Computed values

Crystal	System	Method	Remark	Result
W5Si3-type V5Si3	-	RPBE//rev-vdW-DF2	-	heat of formation at 298 K from harmonic phonons -0.570 eV per atom
a-In-Zn-O (cation ratio In:Zn = 5:1)	O atom (bonded to 3 In and 1 Zn; 2.57 Å from the defect) at an O vacancy (charge +2; the missing O was bonded to 4 In and 1 Zn; nearest metals Zn at 2.2 Å, In at 2.5 Å, In at 2.6 Å, In at 2.7 Å and In at 2.8 Å)	HSE06 on r²SCAN geometries	such values missed their lab check; a learned potential made the glass; the sign means little, as η is near 1	¹⁷O NMR quadrupolar coupling parameter C_Q -1.85 MHz